Q: What does ωB97X-D3(BJ) give for gaseous MoBr(CO)3⁺ (triplet, cation of: bromotricarbonylmolybdenum)?
A: The Mo-Br distance is 2.349 Å, the shortest Mo-C distance (center to ligand) is 2.007 Å, the longest Mo-C distance (center to ligand) is 2.203 Å, the smallest Br-Mo-C angle is 100 degrees, the largest Br-Mo-C angle is 163 degrees and the smallest C-Mo-C angle is 89 degrees.

Task: estimate the ωB97X-D3(BJ) result for gaseous MoBr(CO) (name: bromo(carbonyl)molybdenum).
Answer: Mo-Br distance 2.456 Å, Mo-C distance 2.107 Å and Br-Mo-C angle 180 degrees

Task: estimate the ωB97X-D3(BJ) result for gaseous MoBr(CO)4⁺ (singlet, cation of: bromotetracarbonylmolybdenum) (remark: a ground state's spin is unsure).
Answer: Mo-Br distance 2.355 Å, shortest Mo-C distance (center to ligand) 2.007 Å, longest Mo-C distance (center to ligand) 2.085 Å, smallest Br-Mo-C angle 98 degrees, largest Br-Mo-C angle 141 degrees and smallest C-Mo-C angle 73 degrees

Q: What does ωB97X-D3(BJ) give for the gas-phase formation of MoBr₃I and HBr from MoBr₄ and HI by protonolysis?
A: The Mo-Br distance (reacting bond in the first reactant) is 2.36 Å, the Mo-Br Mayer bond order (reacting bond in the first reactant) is 1.17, the Hirshfeld charge on the Mo in the first reactant is 0.49 e, the H-I distance (reacting bond in the second reactant) is 1.61 Å and the H-I Mayer bond order (reacting bond in the second reactant) is 0.99.

Task: estimate the ωB97X-D3(BJ) result for the gas-phase reaction MoO2Br2 + SiH(OSiH3)3 → MoH(O)2Br + SiBr(OSiH3)3 (second reactant: a molecular model of a hydride; surface modeled: silica).
Answer: Mo-Br distance (reacting bond in the first reactant) 2.38 Å, Mo-Br Mayer bond order (reacting bond in the first reactant) 1.03, Hirshfeld charge on the Mo in the first reactant 0.83 e, Si-H distance (reacting bond in the second reactant) 1.47 Å, Si-H Mayer bond order (reacting bond in the second reactant) 0.97 and Hirshfeld charge on the Si at the reaction site in the second reactant 0.56 e

Task: estimate the ωB97X-D3(BJ) result for gaseous MoBr4 (name: molybdenum tetrabromide).
Answer: Mo-Br distance (center to ligand) 2.359 Å, smallest Br-Mo-Br angle 109 degrees and largest Br-Mo-Br angle 110 degrees

Q: What does ωB97X-D3(BJ) give for the gas-phase reaction MoO2Br2 + Si(OH)2(OSiH3)2 → MoO2(OSi(OH)(OSiH3)2)Br + HBr (second reactant: a molecular model of a geminal silanol; surface modeled: silica)?
A: The Mo-Br distance (reacting bond in the first reactant) is 2.38 Å, the Mo-Br Mayer bond order (reacting bond in the first reactant) is 1.03, the Hirshfeld charge on the Mo in the first reactant is 0.83 e, the H-O distance (reacting bond in the second reactant) is 0.96 Å and the H-O Mayer bond order (reacting bond in the second reactant) is 0.93.